DFT results

r2SCAN gives Sc₅Co (space group C2/m) a μ_0M_s of 0.079 T and a spin polarization P at the Fermi energy of 34 %.

r2SCAN predicts that MnAu4Zn3 (space group P4/mmm) has a μ_0M_s of 0.40 T and a spin polarization P at the Fermi energy of -17 %.

r2SCAN gives CeFe₂GeN (space group Cmcm) a μ_0M_s of 0.14 T and a spin polarization P at the Fermi energy of 43 %.

r2SCAN+U predicts that Mn₃O₅F (space group P-1) has a μ_0M_s of 1.32 T and a spin polarization P at the Fermi energy of 100 %.

r2SCAN gives CaScSn (space group Pnma) a μ_0M_s of 0.14 T and a spin polarization P at the Fermi energy of 100 %.

r2SCAN gives La5Ni2Cu (space group I4/mcm) a μ_0M_s of 0.072 T and a spin polarization P at the Fermi energy of -8 %.

r2SCAN+U predicts that Cs₂LiCrO₄ (space group Cc) has a μ_0M_s of 0.078 T.

r2SCAN gives Na₂Cr₂SbS₆ (space group C2/m) a μ_0M_s of 0.26 T.

r2SCAN+U predicts that Mn₂Cr(PO₄)₃ (space group C2/c) has a μ_0M_s of 0.17 T.

r2SCAN gives Ca₃UZr₂N₆ (space group C2/m) a μ_0M_s of 0.071 T and a spin polarization P at the Fermi energy of -1 %.

r2SCAN+U gives Cs₂UI₄Cl₂ (space group C2/m) a μ_0M_s of 0.059 T.

r2SCAN+rVV10 predicts that Ag3Sn3Se8 (space group R-3m) has a μ_0M_s of 0.023 T and a spin polarization P at the Fermi energy of -29 %.

r2SCAN+U predicts that CdPu₄O₁₂ (space group C2/m) has a μ_0M_s of 0.42 T.

r2SCAN+U gives Ca6VO8 (space group I4/mmm) a μ_0M_s of 0.056 T.

r2SCAN predicts that Co₃RhAs₄ (space group Pm) has a μ_0M_s of 0.14 T and a spin polarization P at the Fermi energy of 39 %.

r2SCAN+rVV10 predicts that CsLiPuCl4 (space group P21/m) has a μ_0M_s of 0.38 T.

r2SCAN gives Hf₃CuZn₂ (space group P4/mmm) a μ_0M_s of 0.081 T and a spin polarization P at the Fermi energy of -41 %.

r2SCAN+U+rVV10 gives MnO2 (space group R-3m) a μ_0M_s of 1.11 T.

r2SCAN gives Fr₅OsO₆ (space group C2/m) a μ_0M_s of 0.041 T.

r2SCAN+rVV10 gives Tl₃Ce₃US₈ (space group R-3m) a μ_0M_s of 0.13 T.

r2SCAN+U gives Fr₃UF₇ (space group Cm) a μ_0M_s of 0.084 T.

r2SCAN predicts that KRaEuWO6 (space group F-43m) has a μ_0M_s of 0.46 T.

r2SCAN+rVV10 gives VSeBr (space group C2/m) a μ_0M_s of 0.33 T.

r2SCAN predicts that Mn2Co2NiRhGa2 (space group P-4m2) has a μ_0M_s of 1.12 T and a spin polarization P at the Fermi energy of 40 %.

r2SCAN gives V₃Co₃Pt₂ (space group Pmmm) a μ_0M_s of 0.26 T and a spin polarization P at the Fermi energy of -34 %.

r2SCAN predicts that MnNi₂RhN (space group P4/mmm) has a μ_0M_s of 0.081 T and a spin polarization P at the Fermi energy of -7 %.

r2SCAN+U+rVV10 gives RbMgVCl₆ (space group C2) a μ_0M_s of 0.093 T.

r2SCAN gives Ba2PuHfN4 (space group P4mm) a μ_0M_s of 0.31 T.

r2SCAN predicts that Co₂Ni₈Zn (space group C2/m) has a μ_0M_s of 0.86 T and a spin polarization P at the Fermi energy of -63 %.

r2SCAN predicts that V5Sb (space group Cmmm) has a μ_0M_s of 0.084 T and a spin polarization P at the Fermi energy of 6 %.

r2SCAN+U predicts that BaMo₆O₁₀ (space group Pnma) has a μ_0M_s of 0.11 T.

r2SCAN gives FeCo3 (space group P-1) a μ_0M_s of 2.24 T and a spin polarization P at the Fermi energy of -64 %.